Simulation summary

Nb₂CN (P3̄m1, #164), +2% biaxial strain in the (0001) plane, other dimensions held by LAK -> density of states within about 0.2 eV of the Fermi energy 0.473 states/eV per atom, strain energy Es 18.83 meV per atom, average of the two in-plane principal stresses (tension taken as positive) 13.34 GPa
AlAg (Pm-3m) by PET-OMAD-S (machine-learned potential) -> formation energy from the elements 0.00 eV per atom